{"formula": "elementary step HCOOH* + * → HCOO* + H* on Mo(111)", "xc": "rev-vdW-DF2", "remark": "this method missed its lab check", "barrier height from the adsorbed reactant to the transition state [eV]": 0.50, "apparent activation barrier, referenced to the gas-phase reactant [eV]": -1.22}
{"formula": "dissociation step *SiCl₂(CH₃)₂ → *SiCl₂CH₃ + *CH₃ on the (111) facet of Ir", "xc": "rev-vdW-DF2", "remark": "this method missed its lab check; a lower path, on which other bonds change too, may exist; further bonds break past the saddle", "barrier height from the adsorbed reactant to the transition state [eV]": 1.12, "apparent activation barrier, referenced to the gas-phase reactant [eV]": 0.54}
{"formula": "reaction Ru(dmbd)(CO)3* → Ru(CO)3* + dmbd* on Ru(0001) precovered with 1.3 dmbd per nm²", "case": "1.59 nm² cell, dmbd: 2,3-dimethylbutadiene", "xc": "RPBE//rev-vdW-DF2", "remark": "a ligand is bound by another atom than usual; a lower path may have been missed; only an estimate, as no saddle converged", "barrier height from the adsorbed reactant to the transition state [eV]": 0.54}
{"formula": "Al(CH₃CH(CH₂)CH₃)2Br* → Al(CH₃CH(CH₂)CH₃)2* + Br* on the Al-terminated Al₃Ta(110) surface", "xc": "rev-vdW-DF2", "remark": "this method missed its lab check", "barrier height from the adsorbed reactant to the transition state [eV]": 0.28, "apparent activation barrier, referenced to the gas-phase reactant [eV]": -1.46}
{"formula": "the reaction (EtCp)* → cyclo[C(CHCH3)CHCHCHCH]* + H* on Ni(111)", "xc": "r²SCAN+rVV10//rev-vdW-DF2", "remark": "the same calculation in rev-vdW-DF2 missed its lab check", "barrier height from the adsorbed reactant to the transition state [eV]": 0.36}
{"formula": "the reaction Al(acac)Cl2* → Al(acac)Cl* + Cl* on Al-terminated θ-CuAl2(001)", "case": "acac: acetylacetonate", "xc": "rev-vdW-DF2", "remark": "this method missed its lab check; an adsorbate has partly split", "barrier height from the adsorbed reactant to the transition state [eV]": 0.27}
{"formula": "SiClI* → SiI* + Cl* on Co/Si-terminated CoSi(100)", "xc": "optB88-vdW//rev-vdW-DF2", "remark": "the same calculation in rev-vdW-DF2 missed its lab check", "barrier height from the adsorbed reactant to the transition state [eV]": 0.24}
{"formula": "CHCHC(a) → CHC(a) + CH(a) at the Si-terminated TaSi₂(10-12) surface", "xc": "optB88-vdW//rev-vdW-DF2", "remark": "the same calculation in rev-vdW-DF2 missed its lab check; the surface itself rearranges; a much lower path may exist", "barrier height from the adsorbed reactant to the transition state [eV]": 1.94}
{"formula": "the reaction O2* → 2 O* on Rh(111) precovered with 3.0 CH2CHCH2 per nm²", "case": "1.01 nm² cell", "xc": "optB88-vdW//rev-vdW-DF2", "remark": "the same calculation in rev-vdW-DF2 missed its lab check on clean surfaces' barriers", "barrier height from the adsorbed reactant to the transition state [eV]": 0.04, "activation barrier for the back reaction starting from separately adsorbed products [eV]": 2.57}
{"formula": "dissociation of adsorbed IrH(PF₃) into adsorbed Ir(PF₃) and an adsorbed H atom on Si-terminated IrSi(011) (axes b < a < c)", "xc": "RPBE//rev-vdW-DF2", "barrier height from the adsorbed reactant to the transition state [eV]": 0.81}
{"formula": "decomposition of adsorbed CH₃CCH to adsorbed CH₂CCH and adsorbed H on the silicon-terminated (10-11) face of hexagonal MoSi₂", "xc": "r²SCAN+rVV10//rev-vdW-DF2", "remark": "the same calculation in rev-vdW-DF2 missed its lab check", "barrier height from the adsorbed reactant to the transition state [eV]": 0.66, "apparent activation barrier, referenced to the gas-phase reactant [eV]": -2.19}
{"formula": "reaction Ti(CH3C(CH3)O)* → Ti* + CH3C(CH3)O* on Al-terminated γ-TiAl(110)", "xc": "optB88-vdW//rev-vdW-DF2", "remark": "the same calculation in rev-vdW-DF2 missed its lab check", "barrier height from the adsorbed reactant to the transition state [eV]": 1.59}